Compound & Space group & Case & Functional & net μ$_{spin}$ per cell [μB] & Maximum atom-resolved spin moment [μB] \\
\hline
WFePd$_{6}$ & P4/mmm, tetragonal & substitutional Ni on the Fe site ($\mathrm{Ni_{Fe}}$), 1 in every 4 substituted & HSE & 14.5 & 3.692 \\